DFT results

Crystal, Symmetry, System, Functional, Result, experimental value
zirconium mononitride (ZrN), "P63/mmc, no. 194", under uniaxial strain of -2% in the [1-100] direction, DFT (PBE), calculated band gap Eg 0.0 eV, "unstrained ZrN (NaCl type, Fm-3m): band gap 0 eV (a metal, no gap)"
beta-quartz silicon dioxide, -, -, r2SCAN meta-GGA, formation enthalpy -3.0 eV/atom, "SiO2 (α-tridymite): formation enthalpy -909.06 kJ/mol, or -3.1406 eV/atom (298 K)"